Zr₃₆VGe₁₇N₁₈ in #187
functional: r²SCAN
formation energy: -1.25 eV/atom